DFT results

compound	space group	system	method	remark	E_form [eV per atom]
Si5Ge2Sn3	R3m	-	SCAN	doubtful: it includes the strain energy of another functional's geometry	0.2
Zn5HgS4Se2	No. 8	-	r²SCAN	-	-0.8
BiAgK2	No. 63	-	GGA-PBE	-	-0.3
lutetium orthotantalate	No. 7	-	GGA-PBE	-	-3.3
Fe3GaO6	No. 146	-	r2SCAN+rVV10	doubtful: it includes the strain energy of another functional's geometry	-1.6
ZnK6Se4	No. 186	-	rSCAN	doubtful: it includes the strain energy of another functional's geometry	-1.2
WZrGe2Si2	No. 38	-	PET-OMAD-S (machine-learned potential)	-	-0.3
LaScTa2O8	C222	-	WC	-	-3.3
Si3GeN4O2	No. 1	-	SevenNet-l3i5 (machine-learned potential)	-	-1.4
Pt2HfCa	No. 38	-	GGA-PBEsol	doubtful: it includes the strain energy of another functional's geometry	-0.9
AlGaIn2N4	No. 6	-	GGA-PBEsol	-	-0.5
Y2ScGaN4	R3m	-	r²SCAN	-	-1.5
Ta3Cr2VC6	No. 143	-	GGA-PBE	-	0.1
MgHfO3	R-3	-	GGA-PBEsol	doubtful: it includes the strain energy of another functional's geometry	-3.2
Co2CuAu3In6	P2/m	-	GGA-PBE	-	0.0
TaSSe	No. 11	2D sheet, 1L	r2SCAN+D3(BJ)	doubtful: it includes the strain energy of another functional's geometry	-1.0